Simulation summary

r²SCAN predicts that Ag1 Ca2 Ga6 in No. 12 has a shear modulus of 27.7 GPa, a Young's modulus of 72.1 GPa, a Poisson ratio of 0.30, a density of 5.62 g/cm³, a hydrostatic bulk modulus of 60.2 GPa and a universal anisotropy index of 0.28.